Simulation summary

[HSE06] fluorine incorporated in place of oxygen in the amorphous In2O3 network, mean over sites (remark: a learned potential made the glass; not checked against measurements; the sites that gave a value needn't be typical; some of the neutral vacancies are shallow in r2SCAN, and may ionise in a larger cell): Fermi level, counted upwards from the conduction band minimum, at which the ion takes two electrons and parts into a neutral O vacancy and a distant ion (charge +1) = 0.91 eV
[DD-PBE0] F_O in amorphous Ga-Zn oxide (Ga:Zn = 1:2), at an O site originally bonded to Ga at 1.92 Å, Zn at 1.96 Å, Zn at 1.99 Å, Zn at 2.09 Å (remark: a learned potential made the glass; not checked against measurements; one site in one model; includes a lasting rearrangement of the glass): Fermi level, counted upwards from the conduction band minimum, at which the ion takes two electrons and parts into a neutral O vacancy and a distant ion (charge +1) = -0.53 eV
[HSE06] F_O in amorphous In-Zn oxide (In:Zn = 5:1), at an O site originally bonded to In at 2.06 Å, In at 2.13 Å, In at 2.24 Å (remark: a learned potential made the glass; not checked against measurements; one site in one model): Fermi level, counted upwards from the conduction band minimum, at which the ion takes two electrons and parts into a neutral O vacancy and a distant ion (charge +1) = 0.88 eV
[DD-PBE0] fluorine substituting for oxygen in amorphous InGaZnO4 with a low density of 5.53 g/cm³, mean over sites (remark: a learned potential made the glass; not checked against measurements; some of the neutral vacancies are shallow in r2SCAN, and may ionise in a larger cell): Fermi level, counted upwards from the conduction band minimum, at which the ion takes two electrons and parts into a neutral O vacancy and a distant ion (charge +1) = -0.06 eV